First-principles data

Crystal; Case; Method; Remark; Transition level above valence band of amorphous HfO2 (+3/+2) [eV]
an O vacancy with added 2 H near the interface of amorphous HfO2 on amorphous SiO2 (model 2); 0.3 Å into the amorphous HfO2 from interface 1; r2SCAN; "one site in one model; a metastable level in HSE06; the passivant doesn't stay bonded at the defect; includes a wider rearrangement of the stack; an unsure charge correction; its depth differs with its charge; the same calculation in HSE06 missed its lab check"; 0.36